{"formula": "SrMg9Pd2", "sg": "I4_1/amd", "xc": "DFT (r2SCAN)", "average Bader charge of Sr [e]": 1.31, "average Bader charge of Mg [e]": 0.88, "average Bader charge of Pd [e]": -4.62}
{"formula": "KTl2PaF8", "sg": "I-4m2", "xc": "hybrid DFT (HSE06)", "calculated energy gap [eV]": 4.6}
{"formula": "CaNi2Sn", "sg": "R-3m", "xc": "DFT (r2SCAN)", "average Bader charge of Ca [e]": 1.40, "average Bader charge of Ni [e]": -0.58, "average Bader charge of Sn [e]": -0.24}
{"formula": "Sc5MgAu4", "sg": "P4/mmm", "xc": "DFT (r2SCAN)", "real relative permittivity (n² − k²) at 633 nm": -3.6, "imaginary permittivity ε″ at 633 nm": 8.7}